Simulation summary

compound  space group  case  theory  single-axis r.m.s. vibration amplitude of gold at 298 K calculated with the PBEsol functional [angstrom]
ThAu$_2$Al$_2$  I4/mmm  element: Au  PBEsol, harmonic  0.091